{"formula": "K2La2O(BO3)2", "sg": "#14", "xc": "r2SCAN+SOC", "hole-band spin splitting [meV]": 0.00, "coefficient α of the SOC-induced valence-band spin splitting [eV Å]": 0.00, "SOC-induced conduction-band spin splitting [meV]": 0.00, "conduction band spin splitting parameter α_c [eV Å]": 0.00}